DFT results

Task: estimate the r2SCAN result for orthorhombic GeSr2.
Answer: heat of formation -0.65 eV/atom